Formula; Symmetry; Method; (ρλ)_max (worst transport axis) [×10⁻¹⁶ Ω m²]
La₂Ag₃Au; Pmm2; DFT (r2SCAN); 19.1